{"formula": "MnAu6CdAg", "sg": "Cm", "xc": "SOGGA", "net magnetic moment [μB/atom]": 0.47}
{"formula": "monoclinic In₆Al₂Pd₂Ce", "sg": "C2/m, monoclinic", "xc": "rVV10", "net magnetic moment [μB/atom]": 0.09}
{"formula": "tetragonal Ga₆Ni₂RuCo₃", "sg": "I4mm, tetragonal", "xc": "PBEsol", "net magnetic moment [μB/atom]": 0.04}
{"formula": "NaNdSe2", "sg": "R-3m", "xc": "sX-LDA", "net magnetic moment [μB/atom]": 0.75}
{"formula": "rock-salt TmAs (110) surface", "sg": "Fm-3m, cubic", "case": "6.1 Å thick film", "xc": "PBEsol+SOC", "net magnetic moment [μB/atom]": 0.68}
{"formula": "triclinic Ag₆Au₂Mn", "sg": "P-1, triclinic", "xc": "PBEsol", "net magnetic moment [μB/atom]": 0.47}
{"formula": "ScFeC2", "sg": "P4/nmm", "case": "(100) surface, 8.3 Å film", "xc": "PBEsol", "net magnetic moment [μB/atom]": 0.24}
{"formula": "orthorhombic GaFeGe (010) surface", "sg": "Fddd, orthorhombic", "case": "6.4 Å thick film", "xc": "HSE12s", "net magnetic moment [μB/atom]": 0.91}
{"formula": "tetragonal Cu₂Ni₃Co (110) surface", "sg": "P4mm, tetragonal", "case": "3.5 Å thick film", "xc": "LDA", "net magnetic moment [μB/atom]": 0.60}
{"formula": "CrGe", "case": "slab model of the (10-10) surface, thickness of about 12 Å, with substitution of the outermost Ge by Sn", "xc": "r²SCAN", "remark": "doubtful", "net magnetic moment [μB/atom]": 0.49}
{"formula": "trigonal CrSeBr", "sg": "P3m1, trigonal", "case": "nanosheet, 1-layer", "xc": "rMS-RPBEl", "net magnetic moment [μB/atom]": 1.00}
{"formula": "tetragonal Ni₃Pt₄Fe (100) surface", "sg": "I4/mmm, tetragonal", "case": "9.5 Å thick film", "xc": "PBEsol", "net magnetic moment [μB/atom]": 0.83}